Computed values

HSE06-D3(BJ)//r2SCAN+rVV10 gives the reaction SiH2Cl2(g) → SiHCl2* + H* (dissociative adsorption) at the two atoms of one dimer (bare Si and bare Si) on otherwise H-covered Si(001) with a (2×1) reconstruction (lateral cell area of 2.36 nm²) (remark: not checked against measurements) an adsorption energy before reaction (negative if bound) of -0.49 eV and a product energy referenced to the separated reactants of -2.62 eV.
r2SCAN+rVV10 gives the etch step (*O)3Si(OCH3) + HF(g) → (*O)3SiF + CH3OH(g) (HF replacing OCH3) on α-cristobalite SiO2(101) with 4.9 single silanols per nm² (1.63 nm² cell) (remark: not checked against measurements) a reactant adsorption energy (negative if bound) of -0.77 eV, a reaction energy from separated reactants to separated products of -0.28 eV, an adsorbed product complex energy with respect to the isolated reactants of -0.91 eV and a desorption energy E_des of the volatile product of 0.62 eV.